{"compound": "a-SiO2 with a surface OH coverage of 4.1 per nm²", "system": "reaction O-H* + Hf(NMe2)4 → O-Hf(NMe2)3* + HNMe2 (Hf(NMe2)4 = tetrakis(dimethylamido)hafnium) at a full inhibitor layer of (dimethylamino)dimethyl(octyl)silane (bound by SiMe2(nOct)(NMe2) + H* → SiC10H23* + C2H7N; 2.8 per nm²), slab cell with a surface area of 1.45 nm²", "method": "r²SCAN+rVV10", "remark": "not checked against measurements; one patch of a glass that a learned potential made; the slab has a lower form", "ΔE_rxn (separated reactants → adsorbed products) [eV]": 1.65}
{"compound": "bare ruthenium(0001)", "system": "reaction [C7H8N]* + Ru(tmm)(CO)3 → [C7H8N]Ru(tmm)(CO)2* + CO (Ru(tmm)(CO)3 = tricarbonyl(trimethylenemethane)ruthenium) at a full inhibitor layer of p-toluidine (bound by toluidine → C7H8N* + ½ H2; 1.9 per nm²), slab cell with a surface area of 1.57 nm²", "method": "r²SCAN+rVV10", "remark": "not checked against measurements; an unconfirmed saddle", "transition-state energy referenced to the reactants at infinite separation [eV]": 1.00, "surface reaction barrier starting from the adsorbed state [eV]": 1.60}